dissociation of adsorbed HCOOH into adsorbed CHOH and O on Br-precovered Mo(110) (5.3 Br atoms per nm²), 1.12 nm² cell by optB88-vdW//rev-vdW-DF2 (remark: the same calculation in rev-vdW-DF2 missed its lab check on clean surfaces' barriers; the barrier may be too high, as the path starts above the reactants' lowest state) => transition-state energy relative to that on the clean surface, both referenced to the gas phase 0.65 eV
reaction H2* → 2 H* on Ru(0001) precovered with 1.3 dmpd per nm², 1.59 nm² cell, dmpd: 2,4-dimethylpentadienyl by RPBE//rev-vdW-DF2 (remark: the clean surface's cell may differ in width) => transition-state energy relative to that on the clean surface, both referenced to the gas phase 0.09 eV